{"formula": "ZrSe₂Br₂", "sg": "C2/m, #12", "xc": "HSE06", "calculated monolayer bandgap E_g [eV]": 2.32}
{"formula": "Cd₂P₂Se₆", "sg": "R3̄, #148", "xc": "HSE06", "calculated monolayer bandgap E_g [eV]": 2.37}